{"compound": "Al2CoIr", "space_group": "P4/mmm", "system": "(001) plane strained biaxially by +2%", "method": "LDA", "magnetic moment per atom [μB/atom]": 0.00}